Compound  Symmetry  System  Theory  Remark  Result  experiment
Ta₄Fe₄BiSb₃  No. 215  -  MACE-MPA-0 (machine-learned potential)  -  ΔH_f -0.06 eV/atom  -
Ga₂Al₂N₂AsP  No. 3  -  DFT-LDA  doubtful  D(E) averaged from about 0.4 eV below to about 0.4 eV above E_F 0.092 states/eV per atom  -
In₂ScAlO₆  No. 187  neutral vacant Sc site, 40-atom supercell, referenced to the pure elements  r2SCAN+D3(BJ)-ATM  -  formation enthalpy 13.98 eV  -
(001) ordered Si₀.₅Ge₀.₅ surface  No. 62  10.3 Å layer with hydrogen surface passivation  DFT (PBE)  -  E_vac − E_VBM 4.42 eV  -
(110) zircon-type LuPO₄ surface  No. 141  t_film = 9.6 Å  HSE06@PBE  -  E_vac − E_VBM 8.90 eV  -
(100) CuInSe₂ surface  No. 31  t_film = 6.2 Å  DFT (PBE)  -  surface formation energy 0.28 J/m²  -
(112̄0) ordered WGe₀.₅Si₀.₅ surface  No. 187  t_film = 4.7 Å  DFT (PBEsol)  doubtful  D(E) averaged from about 0.2 eV below to about 0.2 eV above E_F 0.305 states/eV per atom  -
ordered Y₂Mg₀.₅Zn₀.₅S₄  No. 216  P atom occupying a S lattice site (next to 1 Zn), P doping level: 6.25%  DFT (PBEsol)  -  total magnetization of the cell 0.998 μB; highest spin moment of any atom 0.281 μB  -
Ni₂B  No. 140  Cu atom occupying a Ni lattice site, 1-in-16 replacement  vdW-DF2  -  D(E) averaged from about 0.4 eV below to about 0.4 eV above E_F 0.559 states/eV per atom  -
Ti₃Co₂NiSi₃  No. 38  -  MACE-MPA-0 (machine-learned potential)  -  volume 13.0 Å³ per atom  -
CaIrO3  Cmcm  neutral O vacancy (5-fold site), 30-atom cell, from the pure elements  SevenNet-0 (machine-learned potential)  -  formation enthalpy 2.92 eV  -
Ru₃Rh  No. 221  -  PET-OMAD-S (machine-learned potential)  -  v_t (polycrystal) 4.077 km/s; Debye characteristic temperature from elastic data 566.1 K  -
ordered Al₀.₇₅In₀.₂₅P  No. 215  neutral In on the P site, 32-atom supercell, referenced to the pure elements  DFT (PBEsol)  -  formation enthalpy 3.86 eV  -
orthorhombic PdS2  Pbca  (010) surface, 8.4 Å film  r2SCAN+rVV10  -  E_vac − E_VBM 5.11 eV  -
VTiCN  No. 160  O atom occupying a N lattice site, O doping level: 14.3%  DFT (PBEsol)  -  D(E) averaged from about 0.4 eV below to about 0.4 eV above E_F 0.434 states/eV per atom  -
wurtzite AlN  -  Sn atom occupying an Al lattice site, 1-in-24 replacement  DFT-LDA  -  calculated widest band gap in the vicinity of the Fermi level 3.260 eV; calculated HOMO-LUMO energy gap ΔE_HL 0.000 eV  undoped AlN (2H, P63mc): band gap = 6.2 eV (direct)